Computed values

| Formula | System | Method | Remark | Result |
|---|---|---|---|---|
| model SiOCH: methylated a-SiO2, 2.8 Si-CH3 nm⁻², 1.4 OH nm⁻² | reaction O-[C4H12NSi]* + MoCl5 → O-MoCl4* + [C4H12NSi]Cl at a full inhibitor layer of bis(dimethylamino)dimethylsilane (bound by SiMe2(NMe2)2 + H* → SiC4H12N* + C2H7N; 0.7 per nm²), supercell area 1.45 nm², p_gas = 10 Pa | transition-state theory on optB88-vdW//r2SCAN+rVV10 | not checked against measurements; one patch of a glass that a learned potential made; the adsorbed precursor is ionized, so this holds only at about one per cell; the slab may have a lower form; with estimated vibrations | log10 of the net rate per site in s⁻¹ at 250 °C, for this reaction in the absence of competing ones -18.1; log10 of the net rate per site in s⁻¹ at 400 °C, for this reaction in the absence of competing ones -14.3; log10 of the net rate per site in s⁻¹ at 550 °C, for this reaction in the absence of competing ones -11.8 |
| amorphous Si3N4 with 4.3 NH2 and 4.3 NH per nm² | reaction benzotriazole → C6H4N3* + H* (by N-H scission, opening one of the surface's Si-N bonds), 1.16 nm² cell, gas at 10 Pa | transition-state theory on r2SCAN+rVV10 | this method missed its lab check on sticking probabilities; its edge-sharing tetrahedra may be unusually reactive; one patch of a glass that a learned potential made; the product can fall back, so it assumes a further step that takes 1 s; the slab has a lower form; with estimated vibrations | log10 of the net rate per site in s⁻¹ at 150 °C, for this reaction in the absence of competing ones -4.0; log10 of the net rate per site in s⁻¹ at 250 °C, for this reaction in the absence of competing ones -5.8; log10 of the net rate per site in s⁻¹ at 350 °C, for this reaction in the absence of competing ones -6.9; log10 of the net rate per site in s⁻¹ at 450 °C, for this reaction in the absence of competing ones -7.8 |
| bare (111) face of copper | reaction AlMe2(OiPr) → AlMe(OiPr)* + Me* (AlMe2(OiPr) = isopropoxodimethylaluminium), supercell area 0.88 nm², p_gas = 10 Pa | transition-state theory on rev-vdW-DF2//r2SCAN+rVV10 | this method missed its lab check on sticking probabilities; the product can fall back, so it assumes a further step that takes 1 s | log10 of the net rate per site in s⁻¹ at 150 °C, for this reaction in the absence of competing ones -3.5; log10 of the net rate per site in s⁻¹ at 250 °C, for this reaction in the absence of competing ones -5.6; log10 of the net rate per site in s⁻¹ at 350 °C, for this reaction in the absence of competing ones -7.0; log10 of the net rate per site in s⁻¹ at 450 °C, for this reaction in the absence of competing ones -8.0 |
| TiN(111) with a full monolayer of O at the next-layer N lattice sites and 1/3 ML H bonded to O | reaction OH* + BuPO3H2 → O2P(OH)Bu* + H2O (BuPO3H2 = butylphosphonic acid), supercell area 0.93 nm², p_gas = 10 Pa | transition-state theory on r2SCAN+rVV10 | this method missed its lab check on sticking probabilities; from a constrained structure, not a true saddle; with estimated vibrations | log10 of the net rate per site in s⁻¹ at 150 °C, for this reaction in the absence of competing ones -18.0; log10 of the net rate per site in s⁻¹ at 250 °C, for this reaction in the absence of competing ones -12.7; log10 of the net rate per site in s⁻¹ at 350 °C, for this reaction in the absence of competing ones -11.1; log10 of the net rate per site in s⁻¹ at 450 °C, for this reaction in the absence of competing ones -10.2 |
| OH-terminated amorphous Al2O3 (7.2 OH nm⁻²) | reaction O-H* + MoO2Cl2 → O-MoO2Cl* + HCl at a full inhibitor layer of benzotriazole (bound by benzotriazole + OH* → C6H4N3* + H2O; 3.6 per nm²), less one molecule per cell,, supercell area 1.11 nm², p_gas = 10 Pa | transition-state theory on optB88-vdW//r2SCAN+rVV10 | not checked against measurements; one patch of a glass that a learned potential made; the slab has a lower form; with estimated vibrations | log10 of the net rate per site in s⁻¹ at 250 °C, for this reaction in the absence of competing ones 2.4; log10 of the net rate per site in s⁻¹ at 400 °C, for this reaction in the absence of competing ones 1.6; log10 of the net rate per site in s⁻¹ at 550 °C, for this reaction in the absence of competing ones 1.1 |
| bare (110) face of molybdenum | reaction MoO2Cl2 → MoO2Cl* + Cl* at a full inhibitor layer of N,N-dimethylaniline (bound by PhNMe2 → C8H10N* + ½ H2; 2.0 per nm²), supercell area 1.54 nm², p_gas = 10 Pa | transition-state theory on optB88-vdW//r2SCAN+rVV10 | not checked against measurements; a higher saddle may lie on the way; from a constrained structure, not a true saddle; the product can fall back, so it assumes a further step that takes 1 s; with estimated vibrations | log10 of the net rate per site in s⁻¹ at 250 °C, for this reaction in the absence of competing ones -9.7; log10 of the net rate per site in s⁻¹ at 400 °C, for this reaction in the absence of competing ones -7.5; log10 of the net rate per site in s⁻¹ at 550 °C, for this reaction in the absence of competing ones -6.2 |
| bare (0001) face of ruthenium | reaction Ru(dmpd)2 → C14H21Ru* + H* (by C-H scission; Ru(dmpd)2 = bis(2,4-dimethylpentadienyl)ruthenium) at a full inhibitor layer of acetylacetone (enol) (bound by Hacac → C5H7O2* + ½ H2; 2.5 per nm²), supercell area 1.57 nm², p_gas = 10 Pa | transition-state theory on r2SCAN+rVV10 | not checked against measurements; an unconfirmed saddle; assumes that the H is carried off; the inhibitors move aside, over an unknown barrier; with estimated vibrations | log10 of the net rate per site in s⁻¹ at 150 °C, for this reaction in the absence of competing ones -6.4; log10 of the net rate per site in s⁻¹ at 250 °C, for this reaction in the absence of competing ones -5.7; log10 of the net rate per site in s⁻¹ at 350 °C, for this reaction in the absence of competing ones -5.2 |
| bare (110) face of tungsten | reaction C2H3O2* + NH3 → AcOH + NH2* at a full inhibitor layer of acetic acid (bound by AcOH → C2H3O2* + ½ H2; 7.4 per nm²), supercell area 1.48 nm², p_gas = 10 Pa | transition-state theory on rev-vdW-DF2//r2SCAN+rVV10 | r2SCAN+rVV10 missed its lab check on layers' densities and losses; the loss may only thin the layer | log10 of the net rate per site in s⁻¹ at 150 °C, for this reaction in the absence of competing ones -17.7; log10 of the net rate per site in s⁻¹ at 250 °C, for this reaction in the absence of competing ones -14.1; log10 of the net rate per site in s⁻¹ at 350 °C, for this reaction in the absence of competing ones -11.7; log10 of the net rate per site in s⁻¹ at 450 °C, for this reaction in the absence of competing ones -9.9 |
| m-HfO2(-111) with surface hydroxyls present as bridging OH (2.3 nm⁻²) and terminal OH (2.3 nm⁻²) | reaction SiMe3(NMe2) → SiMe3* + NMe2* (with further changes of bonds; SiMe3(NMe2) = (dimethylamino)trimethylsilane), supercell area 1.31 nm², p_gas = 10 Pa | transition-state theory on r2SCAN+rVV10 | this method missed its lab check on sticking probabilities; a lower path may exist; other bonds change too; with estimated vibrations | log10 of the net rate per site in s⁻¹ at 150 °C, for this reaction in the absence of competing ones -4.2; log10 of the net rate per site in s⁻¹ at 250 °C, for this reaction in the absence of competing ones -4.0; log10 of the net rate per site in s⁻¹ at 350 °C, for this reaction in the absence of competing ones -3.9; log10 of the net rate per site in s⁻¹ at 450 °C, for this reaction in the absence of competing ones -3.7 |